Calculated properties

We ran PET-OMat-S+D3(BJ) (machine-learned potential) on As1 In2 P1 in R3̄m and found that its bulk modulus is 53 GPa.
When As1 C4 Hf1 Zr7 in R3m is calculated with PBEsol, the bulk modulus is 131 GPa.
We ran PBEsol on L12 AgCu₃ in Pm3̄m and found that its bulk modulus is 149 GPa.
We ran PBEsol on Ru4ZnGa5 in P4/mmm and found that its bulk modulus is 185 GPa.
We ran PBEsol on SrPtBr6 in R-3 and found that its bulk modulus is 25 GPa.
When Ag1 Al1 Mo3 Ru3 in Pmm2 is calculated with PBEsol, the bulk modulus is 240 GPa.
When Al1 Cu2 Nb1 in Fm3̄m is calculated with PBEsol, the bulk modulus is 166 GPa.
When NbAg2 in Immm (on the lattice of NbPt2) is calculated with MACE-MPA-0 (machine-learned potential), the bulk modulus is 201 GPa.
When Ca1 Ge1 Hg1 in P6₃/mmc is calculated with PET-OMat-S (machine-learned potential), the bulk modulus is 41 GPa.
When Cu3 Mo2 Ni3 in P6̄m2 is calculated with PET-OMat-S (machine-learned potential), the bulk modulus is 191 GPa.
We ran r2SCAN on Ga5 P1 Sb4 in I4̄ (external pressure of 3 GPa) and found that its bulk modulus is 72 GPa.
We ran PET-OMat-S (machine-learned potential) on Hf2TaCo9 in R-3m and found that its bulk modulus is 179 GPa.
We ran PBEsol on Ag6 Cu3 In2 in C2/m and found that its bulk modulus is 116 GPa.
We ran MACE-MPA-0 (machine-learned potential) on Sb2 Sr2 Zn1 in Cmc2₁ and found that its bulk modulus is 29 GPa.
We ran PBEsol on CrTa4NbB6 in P2/m and found that its bulk modulus is 261 GPa.
We ran Stillinger-Weber (force field) on Cd2 Se7 Zn5 in R3m and found that its bulk modulus is 62 GPa.
When Ir6 Ti1 W1 in P6̄m2 is calculated with PBEsol, the bulk modulus is 357 GPa.
We ran PBEsol on Au3 Nb1 S3 Se1 in R3m and found that its bulk modulus is 41 GPa.
When Ag2 Au3 Mg1 Sc1 in C2 is calculated with PBEsol, the bulk modulus is 116 GPa.
We ran PBEsol on Ti2MnPt2CuMg2 in P-4m2 and found that its bulk modulus is 157 GPa.
When UNiGa in P-62m is calculated with PBEsol, the bulk modulus is 138 GPa.
We ran r2SCAN on Ag1 Cd2 Mg1 Te4 in Ama2 and found that its bulk modulus is 40 GPa.
We ran MACE-MPA-0 (machine-learned potential) on Al4 As1 Ga2 Sb5 in Pmm2 and found that its bulk modulus is 53 GPa.
When K1 Li1 Nb2 Se6 in R3 is calculated with PBEsol, the bulk modulus is 19 GPa.
We ran SevenNet-0 (machine-learned potential) on Ba1 Br1 Sb1 Sr1 in R3m (cell parameters taken from BaSrSbI) and found that its bulk modulus is 22 GPa.
When H1 I2 La1 in R3m is calculated with r2SCAN+D3(BJ), the bulk modulus is 22 GPa.
When CoAgSn6 in R-3 is calculated with r2SCAN, the bulk modulus is 61 GPa.
When Ag1 Eu1 in Pnma is calculated with r2SCAN, the bulk modulus is 36 GPa.
When Ca2 Cd1 O3 in P3̄m1 is calculated with PBEsol, the bulk modulus is 124 GPa.
When Li1 Nb1 Rh1 Tl1 in F4̄3m is calculated with optB88-vdW, the bulk modulus is 136 GPa.
When Fe5 Ni1 Pd1 Pt1 in Amm2 is calculated with EAM (force field), the bulk modulus is 149 GPa.
We ran r2SCAN on PbHOBr in P63mc and found that its bulk modulus is 41 GPa.